r2SCAN+rVV10 gives monoclinic Cl2MnS2Sn2 (space group C2/m, No. 12) a volume of 25.1 Å³/atom.

HSEsol gives monoclinic Cd6Cu12Ge5PbTe24 (space group C2, No. 5) a formation energy of -0.27 eV/atom.

HSE06 predicts that orthorhombic ordered Ga0.2Al0.8N (space group Cmc2_1, No. 36) has a calculated least direct gap of 5.07 eV and a calculated band gap with spin-orbit coupling of 5.07 eV.

r2SCAN gives K5Pb3AuI12 (space group Pm) a net magnetic moment of 0.00 μB/atom.

r2SCAN predicts that a tetragonal AlCu2Ni(111) slab (space group P4/mmm, No. 123) (remark: on (111), nearest to Ni) has a barrier to splitting gaseous H2 in r2SCAN of 0.15 eV.

r2SCAN predicts that cubic F6In2Si (space group Fm-3m, No. 225) has an energy above competing phases of 23 meV/atom.

HSE06 gives orthorhombic Al2LaN3 (space group Cmc2_1, No. 36) a formation energy of -1.43 eV/atom.

r2SCAN predicts that tetragonal GaO5Re (space group I-4, No. 82) has a formation energy of -1.74 eV/atom.

r2SCAN predicts that cubic GeTe (space group Fm-3m, No. 225) has a density of 6.23 g/cm³, an energy above competing phases of 70 meV/atom and a cohesive energy of 3.07 eV/atom. Experiment gives GeTe (Fm-3m) a density of 5.97 g/cm³ (NaCl type, solid at the melting point). Experiment gives GeTe (R3m) a cohesive energy of 589 kJ/mol (heats of formation).

r2SCAN+rVV10 predicts that a monoclinic CoTe3(100) slab (space group P2_1/c, No. 14) (no spin) has a surface energy of 0.48 J/m2.

r2SCAN+rVV10 predicts that a rhombohedral BiSn2Sr(02-21) slab (space group R-3m, No. 166) has a work function of 3.24 eV.

PBEsol predicts that triclinic MoO6TlV (space group P-1, No. 2) has a volume of 15.1 Å³/atom.

r2SCAN gives CaPbW2O8 (space group I-4) a net magnetic moment of 0.00 μB/atom.

r2SCAN predicts that LiCuO2 (space group Pnma) has a formation energy of -1.24 eV/atom.

r2SCAN predicts that Ta2Ni21B6 (space group Fm-3m) has a density of 9.73 g/cm³, an energy above competing phases of -5 meV/atom, a cohesive energy of 5.52 eV/atom and a states at Fermi level of 0.64 per eV per atom.

r2SCAN+rVV10 gives rhombohedral As2Cs6SeZn (space group R-3m, No. 166) a calculated band gap of 1.09 eV.

LDA gives MoC (space group I41md) a density of 8.96 g/cm³, an energy above competing phases of 21 meV/atom and a states at Fermi level of 0.19 per eV per atom. In the lab, MoC (phase not stated) shows a density of 8.48 g/cm³ (pycnometry).

r2SCAN+rVV10 predicts that a rhombohedral Ba3O6U(12-32) slab (space group R-3, No. 148) has a surface energy of 0.90 J/m2.

r2SCAN predicts that orthorhombic LaO6TeY (space group P2_12_12_1, No. 19) has a formation energy of -2.77 eV/atom.

HSE06 predicts that triclinic F16Ge3MoO2Te3 (space group P1, No. 1) has a calculated least direct gap of 2.71 eV.

r2SCAN gives monoclinic Au5In20LiNaRh5 (space group Cm, No. 8) a volume of 21.4 Å³/atom.

r2SCAN predicts that cubic B3O6Sb (space group Pa-3, No. 205) has a calculated least direct gap of 5.31 eV.

r2SCAN predicts that a triclinic Hf3O12Sc4(111) slab (space group P-1, No. 2) has an adsorption energy of whole H2 in r2SCAN of -0.10 eV.

r2SCAN+U predicts that Ca3WO6 (space group R3) has a formation energy of -3.03 eV/atom. When Ca3WO6 (P21/c) is measured, the formation enthalpy is -2930.5 kJ/mol (298 K).

r2SCAN gives rhombohedral Hf8NiSi4Te8 (space group R-3m, No. 166) a largest atomic moment of 1.00 μB, a magnetisation of 0.00 T, a size of the spin polarisation at Fermi level of 0.00 % and a lead of parallel spins over the best other order of -22 meV per magnetic atom.

HSE06 gives orthorhombic LuO9Ta3 (space group Pmc2_1, No. 26) a calculated band gap with spin-orbit coupling of 4.79 eV.

r2SCAN gives the (111) surface of Mg2Ta2Mo3N8 (space group Cmcm) (remark: may be polar) a surface energy of 2.72 J/m2.

r2SCAN+U predicts that tetragonal MnO10Ti4 (space group I4_1/a, No. 88) has a bulk modulus of 192 GPa.

derived from HSE06, and from the study of doping limits (r2SCAN, against HSE06's band edges) gives triclinic CdMgO4Pt (space group P1, No. 1) a span between the two doping limits of 0.64 eV.

r2SCAN predicts that monoclinic ordered Na6MgIn4GeSe2.5S9.5 (space group Pm, No. 6) has a net magnetic moment of 0.00 μB/atom.

r2SCAN gives tetragonal Ge4Mo7Si12Ta (space group P4/mmm, No. 123) a density of 7.13 g/cm³, an energy above competing phases of 72 meV/atom, a cohesive energy of 5.29 eV/atom and a states at Fermi level of 0.12 per eV per atom.

r2SCAN predicts that monoclinic CoNa2O4Zn (space group P2/c, No. 13) (element: O) has an energy of a vacancy of O in a face of 1.54 eV.